DFT (PBE) run on Li2Mg2In (R-3m) finished: density = 2.86 g/cm³, energy above competing phases = 15 meV/atom, cohesive energy = 1.89 eV/atom, states at Fermi level = 0.24 per eV per atom
r2SCAN+rVV10 run on BiPaPd (F-43m, no. 216) finished: density = 12.05 g/cm³, energy above competing phases = 110 meV/atom, cohesive energy = 5.03 eV/atom, states at Fermi level = 0.60 per eV per atom